{"compound": "NbTa2C2", "space_group": "R-3m", "method": "HSE06", "C33 [GPa]": 540.7, "C44 [GPa]": 183.8, "Hill-averaged Poisson ratio": 0.231, "longitudinal wave velocity of the polycrystalline aggregate [km/s]": 6.580, "polycrystalline shear wave velocity [km/s]": 3.890, "Debye temperature from elastic wave velocities [K]": 550.5}
{"compound": "Ru8Ga", "space_group": "I4/mmm", "method": "PBEsol", "C33 [GPa]": 482.8, "C44 [GPa]": 194.5, "Hill-averaged Poisson ratio": 0.273, "longitudinal wave velocity of the polycrystalline aggregate [km/s]": 6.506, "polycrystalline shear wave velocity [km/s]": 3.636, "Debye temperature from elastic wave velocities [K]": 506.1}